Crystal  Symmetry  Case  Method  Result
orthorhombic GdCo2Ni2B  Cmm2  -  PBE+U  cell length a 5.000 Å; b lattice parameter 8.673 Å; lattice parameter c 6.910 Å
orthorhombic HfMoSi  Pnma  +4.5% equibiaxial strain in (001)  SevenNet-l3i5 (machine-learned potential)  volume per atom 17.4 Å³ per atom